First-principles data

r²SCAN-L gives a neutral V_Al center (7-fold site) in Al₃Ca₂Si₄ (space group P2₁) (relative to the pure elements, supercell of 36 atoms) (remark: doubtful: it includes the strain energy of another functional's geometry) a formation energy of -0.35 eV.